Computed values

HgBa2Ca2Cu3O8 (P4/mmm)
functional: GGA-PBEsol
formation energy: -1.8 eV per atom

rhombohedral ordered AlTe0.5Se0.5 (R3m)
functional: r2SCAN+rVV10
remark: doubtful: it includes the strain energy of another functional's geometry
formation energy: -0.6 eV per atom

cubic ScCl2 (Fm-3m)
functional: GGA-PBE
formation energy: -1.6 eV per atom

trigonal Sn2GeSiO8 (P3)
functional: GGA-PBEsol
formation energy: -1.8 eV per atom

rhombohedral CoNiSi2Bi2 (R3m)
functional: GGA-PBE
formation energy: 0.2 eV per atom

Pb2TiSnO6 (I4/m)
functional: LDA
formation energy: -2.2 eV per atom

TiMoN2 (P-3m1), P-3m1 order with 62% unlike pairs
functional: MACE-MPA-0 (machine-learned potential)
formation energy: -1.0 eV per atom

NbVO4 (Cmmm)
functional: LDA
remark: doubtful: it includes the strain energy of another functional's geometry
formation energy: -3.0 eV per atom